Calculated properties

r²SCAN gives a pair made of a Cd monovacancy and an interstitial H atom in zincblende CdTe (q = +1) a Q_Te (Bader, single atom at r = 2.4 Å from the defect centre) of -0.12 e, a Te Bader charge (mean of 2 atoms, 2.7 Å from defect centre) of -0.30 e, a Q_Te (Bader, single atom at r = 2.8 Å from the defect centre) of -0.55 e, a Cd Bader charge (mean of 3 atoms, 4.2 Å from defect centre) of 0.59 e, a Cd Bader charge (mean of 2 atoms, 4.6 Å from defect centre) of 0.59 e and a Cd Bader charge (mean of 2 atoms, 4.7 Å from defect centre) of 0.58 e.
r²SCAN gives Si on As's site next to Te on As's site in zinc-blende GaAs in F-43m (charge 0, atom: Te with 4 Ga at 2.66 to 2.71 Å, part of the defect) a net Bader charge on Te in the ground state of -0.49 e.